PbCdSn2Sb4 in I-4, -0.8% biaxial strain in the (001) plane
functional: DFT (r2SCAN)
cell volume per atom: 38 Å^3/atom

MgAg2Al2 in C2/m
functional: PET-OMat-S (machine-learned potential)
cell volume per atom: 18 Å^3/atom

ordered Mg0.5Zn0.5InF3 in Fm-3m
functional: DFT-PBEsol
cell volume per atom: 14 Å^3/atom

Sc3HfZr2Ni6 in C2/m
functional: DFT (r2SCAN)
cell volume per atom: 16 Å^3/atom

Hf3Fe2Ni in P4/mmm, uniaxial strain ε = +1% along [100]
functional: MACE-MPA-0 (machine-learned potential)
cell volume per atom: 16 Å^3/atom

TiVW in P3m1
functional: MACE-MPA-0 (machine-learned potential)
cell volume per atom: 15 Å^3/atom

CsKO2Cl in Cm
functional: DFT (r2SCAN)
cell volume per atom: 27 Å^3/atom

AuGaI4 in I-4
functional: WC
cell volume per atom: 38 Å^3/atom

PbSnS2 in C2/m
functional: hybrid DFT (HSE06)
cell volume per atom: 26 Å^3/atom

Ag2RhCu in P4mm
functional: DFT (r2SCAN)
cell volume per atom: 15 Å^3/atom

ZrTiSi2O8 in Immm
functional: DFT (r2SCAN)
cell volume per atom: 10 Å^3/atom

MoFe4 in I4/m
functional: MACE-MPA-0 (machine-learned potential)
cell volume per atom: 12 Å^3/atom

ordered Mg0.125Zn0.875O in P3m1, biaxially strained by -3% in the (0001) plane
functional: DFT (r2SCAN)
cell volume per atom: 11 Å^3/atom

PtCd3 in P4/mmm
functional: DFT (r2SCAN)
cell volume per atom: 19 Å^3/atom

MgAuAs in P63mc
functional: AM05
cell volume per atom: 19 Å^3/atom

SrLaCu in Cmcm
functional: DFT (r2SCAN)
cell volume per atom: 35 Å^3/atom